Q: What does rev-vdW-DF2 give for AbC/AbC-stacked ZrSSe over SnSe2 (S, Zr and Se planes from the bottom up) (sites lettered from the bottom, anions in capitals, strained to a common lattice) (remark: not checked against measurements; sensitive to the choice of valence shells)?
A: The interlayer spacing d (between the facing atomic planes) is 2.994 angstrom.

Q: What does rev-vdW-DF2 give for a bilayer of GaSe-type GaInTe2 (Te-Ga-In-Te from the bottom) in AbbA BccB stacking (sites lettered from the bottom, anions in capitals) (remark: not checked against measurements; sensitive to the choice of valence shells)?
A: The interlayer spacing d (between the facing atomic planes) is 3.298 angstrom.

Task: estimate the optB86b-vdW result for a bilayer of GaSe-type GaInS2 (S-Ga-In-S from the bottom) on PtSe2 in AbC AbbA stacking (sites lettered from the bottom, anions in capitals, strained to a common lattice) (remark: not checked against measurements; sensitive to the choice of valence shells).
Answer: interlayer spacing d (between the facing atomic planes) 2.915 angstrom

Task: estimate the DFT-LDA result for an α-In2Se3-type In2S3 bilayer with AbBcA BaCcB stacking and the fourfold-coordinated cations of both layers away from the interface (under a vertical pressure of 8 GPa, sites lettered from the bottom, anions in capitals) (remark: not checked against measurements; a layer's own planes slip at some shifts, so it may keep its form only by symmetry).
Answer: interlayer spacing d (between the facing atomic planes) 2.203 angstrom, potential step (top vacuum minus bottom vacuum) 45.1 mV, rigid-layer shear mode frequency 34.2 cm-1, rigid-layer breathing mode frequency 57.4 cm-1 and ⟨φ⟩_top − ⟨φ⟩_bottom (layer averages of the electrostatic potential at the atoms) 42.9 mV